DFT results

Compound, Symmetry, Case, Functional, Remark, Result
amorphous SiO2 with 4.1×10¹⁴ OH/cm², -, "reaction O-H* + AlMe3 → O-AlMe2* + CH4 (AlMe3 = trimethylaluminium) at a full inhibitor layer of acetic acid (bound by AcOH + OH* → C2H3O2* + H2O; 3.4 per nm²), supercell area 1.45 nm², p_gas = 10 Pa", transition-state theory on rev-vdW-DF2//r²SCAN+rVV10, not checked against measurements; one patch of a glass that a learned potential made; the slab has a lower form; with estimated vibrations, "activation energy for reaction out of the adsorbed state from the Arrhenius equation at 250 °C 1.02 eV; log10 k_fwd (k_fwd in s⁻¹, adsorbed reactant) at 250 °C 3.3; log k_b (base 10, backward reaction, s⁻¹) at 250 °C -11.9; activation energy from the local Arrhenius slope for gaseous product desorption at 250 °C 0.05 eV; base-10 logarithm of the product desorption rate constant in s⁻¹ at 250 °C 12.4; decadic logarithm of the reaction probability per incident molecule at 250 °C -5.7"
amorphous Ta2O5 with 4.7×10¹⁴ OH/cm², -, "MoO2Cl2 adsorbed on a full inhibitor layer of aniline (bound by aniline + OH* → C6H6N* + H2O; 3.9 per nm²), supercell area 1.27 nm², p_gas = 10 Pa", transition-state theory on r²SCAN+rVV10, not checked against measurements; one patch of a glass that a learned potential made; the slab has a lower form; with estimated vibrations, "log10(equilibrium coverage) of the molecularly adsorbed species at 400 °C, as a fraction of sites and with reactions neglected -9.3"
amorphous Al2O3 with 7.2×10¹⁴ OH/cm², -, "reaction O-H* + WCl5 → O-WCl4* + HCl at a full inhibitor layer of (dimethylamino)trimethylsilane (bound by SiMe3(NMe2) + H* → SiC3H9* + C2H7N; 2.7 per nm²), supercell area 1.11 nm², p_gas = 10 Pa", transition-state theory on HSE06-D3(BJ)//r²SCAN+rVV10, "not checked against measurements; from a constrained structure, not a true saddle; one patch of a glass that a learned potential made; the slab has a lower form; with estimated vibrations", "activation energy for reaction out of the adsorbed state from the Arrhenius equation at 400 °C 1.39 eV; log10 k_fwd (k_fwd in s⁻¹, adsorbed reactant) at 400 °C 2.0; log k_b (base 10, backward reaction, s⁻¹) at 400 °C 8.8; decadic logarithm of the reaction probability per incident molecule at 400 °C -9.2"
clean monoclinic ZrO2(-111) surface, -, "surface Zr atom (bonded to 6 O, and to O of the adsorbate; 1.3 Å below the adsorbate-free surface's top heavy atom; one of 2 alike) beside reacted acetylacetone (enol) (split into C5H7O2 (on Zr) and H (on O)), adsorption density 0.75 nm⁻²", PBEsol ΔSCF on r²SCAN+rVV10 geometries, "its lab check passed, but had no case like this; its calibration, in a metal, may not carry over; other products may be lower; less sure for a transition metal in a compound", "Zr 3d5/2 binding energy (referenced to the vacuum level of the adsorbate-free surface, calibrated to one measured line) 186.49 eV"
hexagonal WC, P-6m2, "oxygen trapped by the carbon vacancy, 6 W and 8 C around the oxygen atom", r²SCAN, -, "O LVM energy (lowest of 3 modes, fixed host) 52 meV; energy quantum of the second-highest of the three localised oxygen vibrations with the host held fixed 58 meV; highest O vibrational frequency ħω in the rigid-lattice approximation 58 meV"
gaseous Ru(NH3), -, name: ammineruthenium, B2GP-PLYP-D3(BJ)//ωB97X-D3(BJ), "the triplet is spin-contaminated, so the true gap may differ much; a ground state's spin is unsure", ΔE_elec(triplet − quintet) 0.05 eV
"calcium-doped Hf0.5Zr0.5O2 in the polar Pca2_1 phase, Ca on 3.12% of cation sites with compensating V_O on 1.56% of O sites", -, "ε = +3% (biaxial), (111) film, Zr16Hf15CaO63 SQS supercell, uniform P reversal, spacer and polar layers trading places", PBEsol, the same calculation in r2SCAN+rVV10 missed its lab check; real films switch at far lower fields, "E_c,int from the path's maximum slope, forward direction 11.7 MV/cm; theoretical intrinsic coercivity from the steepest slope of the polarization-reversal path, backward 10.7 MV/cm"
amorphous In-Ga-Zn oxide (In:Ga:Zn = 3:2:1), -, "In atom (with a share of the trapped electrons; neighbours O at 2.21, 2.25, 2.33 and 2.35 Å; nearest metal Ga at 3.17 Å; 1.75 Å from the defect) at an O vacancy (charge 0; the missing O was bonded to 2 In and 1 Ga; nearest metals In at 1.8 Å, In at 2.3 Å, Ga at 2.6 Å, Ga at 3.0 Å and Ga at 3.3 Å)", r²SCAN, a learned potential made the glass; it may ionize in a larger cell, sphere-projected s population difference for the same atom (defective minus defect-free) 0.21
"Be-substituted GaN (P63mc, Ga-site dopant fraction 6.25%, dopant concentration 2.7×10²¹ cm⁻³)", -, "neutral dopants in a periodic supercell, undoped r2SCAN lattice parameters", r²SCAN, the same calculation in HSE06 missed its lab check, relative change in the optical effective mass due to spin-orbit coupling for the undoped host at the same hole density in the rigid-band approximation 0.0 %
4H-SiC, P63mc, "Co on Si's site, on the hexagonal site of Si, net spin 1 μB at charge 0 and 2 μB at charge -1, in a metastable form at charge -1", DD-r²SCAN, such values missed their lab check, "energy released on relaxing charge state 0 from the equilibrium geometry of charge state -1 to its own 0.32 eV; Huang-Rhys parameter for charge state 0, from the relaxed geometry of charge state -1 4.8; effective vibrational energy ħΩ of the charge 0 state along the 0/-1 configuration coordinate 57 meV; energy released on relaxing charge state -1 from the equilibrium geometry of charge state 0 to its own 0.36 eV; Huang-Rhys parameter for charge state -1, from the relaxed geometry of charge state 0 5.1; effective vibrational energy ħΩ of the charge -1 state along the 0/-1 configuration coordinate 62 meV"
wurtzite GaN with Lu on 41.7% of the cation sites, -, "stress-free, one quasi-random Ga28Lu20N48 cell, lowest unconstrained path found for polarization reversal in 48 formula units", HSE06 on r²SCAN+rVV10 geometries, not checked against measurements, polarization reversal barrier 62.8 meV per formula unit
interstitial H at the Si-terminated NiSi2(111)/Si-terminated 3C-SiC(111) coincidence interface, -, "area per solute 1.13 nm², supercell with 9:13 surface cells, rotation angle 13.9°, in-plane strains in SiC of 2.9% and 2.9%", r²SCAN, "not checked against measurements; an idealized interface, with no sites tried inside the SiC; the conductor would break within itself first", "free-surface segregation energy from an interstitial site in bulk NiSi2 (negative if bound), solute on the NiSi2 fracture surface -2.17 eV"
"(Mg, La) co-substituted perovskite SrHfO3 (1 Mg on Hf sites and 2 La on Sr sites per 8 formula units)", -, "space group P1, fully optimized lattice, most stable atomic arrangement found", r²SCAN+rVV10, not checked against measurements, effective coordination number of La 7.5; maximum lanthanum offset with respect to its site in the ideal structure 0.33 angstrom; avg. bond distance for Hf 2.076 angstrom; shortest bond distance involving hafnium 2.015 angstrom; effective coordination number of Hf 6; maximum hafnium offset with respect to its site in the ideal structure 0.03 angstrom
zinc-blende BN, -, "(V_N + Si_B) complex, charge -2, atom: Si with 3 B at 1.94 Å and 3 N at 2.04 Å, part of the defect", PBEsol ΔSCF on r²SCAN geometries, such values missed their lab check; the frozen core may make Si's shifts 10 to 20% too large, Si 2p core-level shift with respect to Si_B in the +1 charge state -5.85 eV
bixbyite In2O3, -, "(C_O + C_O) complex, charge +4, C1 symmetry, local vibrational mode: the 6th highest of 6 found about its light atoms", r²SCAN, "its lab check passed, but had no case like this; further local modes may be missing", ν_harm 710 1/cm; harmonic wavenumber for ¹²C → ¹³C isotopic substitution at both C sites of the defect 702 1/cm
SiO2 layer on Si(001), -, "Si dangling bond (backed by three Si, a model of the Pb1 centre) near the interface, 0.6 Å into the Si from interface 2, total charge +1, reaction: Si-H → bare Si + H in a nearby bond", r²SCAN, one path at one site in one model; only H's modes are counted; the same calculation in HSE06 missed its lab check, "ΔE_ZPE‡ (forward, H) -0.066 eV; zero-point vibrational energy (ZPVE) correction to the forward barrier height, deuterium case -0.047 eV; ΔZPE of the reverse barrier with hydrogen -0.065 eV; ZPE correction to the reverse activation energy (D) -0.046 eV; zero-point energy correction to the reaction energy, with hydrogen -0.002 eV; difference in zero-point energy between products and reactants, with deuterium -0.001 eV"